{"compound": "Li4Ca4Si2S5", "space_group": "No. 164", "method": "HSE06", "computed least direct gap [eV]": 1.57}
{"compound": "hexagonal YGaO3", "space_group": "P63cm", "method": "HSE06", "computed least direct gap [eV]": 4.76}
{"compound": "CdAl2SnAs4", "space_group": "No. 82", "method": "r2SCAN", "computed least direct gap [eV]": 0.84}
{"compound": "Sr2MgH2S2", "space_group": "I4/mmm", "method": "HSE06", "computed least direct gap [eV]": 3.97, "computed band gap with spin-orbit coupling [eV]": 3.72, "density [g/cm³]": 3.30, "energy above competing phases [meV/atom]": 30}
{"compound": "KZnP", "space_group": "No. 194", "method": "HSE06", "computed least direct gap [eV]": 1.68}
{"compound": "AlGeTe", "space_group": "No. 166", "method": "HSE06", "computed least direct gap [eV]": 1.08, "computed band gap with spin-orbit coupling [eV]": 1.02}
{"compound": "LiCuO2", "space_group": "I41/amd", "method": "r2SCAN+U", "computed least direct gap [eV]": 1.23}
{"compound": "Rb2Ge2SiO7", "space_group": "No. 9", "method": "HSE06", "computed least direct gap [eV]": 4.88}
{"compound": "MgBeSe2", "space_group": "No. 122", "method": "HSE06", "computed least direct gap [eV]": 3.65, "density [g/cm³]": 3.72, "energy above competing phases [meV/atom]": 45}
{"compound": "YAl3Se6", "space_group": "No. 163", "method": "HSE06", "computed least direct gap [eV]": 3.71}
{"compound": "Li2Mo3S4", "space_group": "No. 1", "method": "r2SCANh", "computed least direct gap [eV]": 2.29, "computed band gap with spin-orbit coupling [eV]": 2.18, "density [g/cm³]": 4.84, "energy above competing phases [meV/atom]": -22}
{"compound": "Na5InO4", "space_group": "No. 59", "method": "r2SCANh", "computed least direct gap [eV]": 3.14, "computed band gap with spin-orbit coupling [eV]": 3.13, "density [g/cm³]": 3.24}